DFT results

WTi2C3 (Amm2) by HSE12s → theoretical band gap 0.00 eV
ZrZn7 (Fm-3m) by HSEsol → theoretical band gap 0.00 eV
Mg2CdZn2O5 (R3m) by HSEsol+SOC → theoretical band gap 2.12 eV
delafossite YCuO2 (R-3m) by evGW0@r2SCAN → theoretical band gap 3.85 eV; vs measured: YCuO2 (phase not stated): optical gap = 3.5 eV
TiAgSn (P63/mmc) by GGA-PBEsol → theoretical band gap 0.00 eV
YZr2Rh (P4mm) by HSE06 hybrid DFT (remark: doubtful: it relaxed to a cell whose proportions differ from the given one's by over 8%) → theoretical band gap 0.00 eV
AlAsSiSe (P3m1), -1% uniaxial strain along [11-20] by HISS+SOC → theoretical band gap 1.90 eV
MgPbSSe (P-6m2) by DFT-LDA → theoretical band gap 0.58 eV
Ga2AlB3N2P4 (Cm), +1.5% biaxial strain in the (001) plane by r2SCANh → theoretical band gap 1.05 eV
NiC2N2SeS (Cm) by HSE06 hybrid DFT → theoretical band gap 2.31 eV
ordered CdS0.5Se0.5 (I41/amd), at 2 GPa by r2SCAN meta-GGA → theoretical band gap 0.27 eV
PbSi4C5 (I-4) by DFT-LDA → theoretical band gap 1.91 eV